Computed values

Crystal & Case & Method & Remark & Result \\
\hline
gaseous CrOF⁻ & anion of: fluorooxochromium & ωB97M-V//ωB97X-D3(BJ) & - & GS spin multiplicity 5 \\
a-InGaZnO (In:Ga:Zn = 2:1:2) & O atom (bonded to 1 In and 2 Ga; 2.62 Å from the defect) at interstitial H (charge -1; as H on metal; nearest metals Ga at 1.7 Å, Ga at 1.8 Å, In at 2.7 Å, Zn at 3.0 Å and Ga at 3.3 Å) & DFT-r2SCAN & such values missed their lab check; a learned potential made the glass; usually not the lowest form at this charge & ¹⁷O quadrupolar coupling constant C_Q 4.38 MHz; quadrupole asymmetry parameter η 0.53 \\